First-principles data

Within r²SCAN, Cs2EuF5 [C2/m] is found to have an onset of opposite-spin states below the top of the valence band of 1.71 eV and a fully spin-polarised energy range at the bottom of the conduction band of 3.72 eV.

Within r²SCAN, orthorhombic Ga2CdCl4 [No. 55] is found to have a r2SCAN band gap without spin-orbit coupling of 2.92 eV.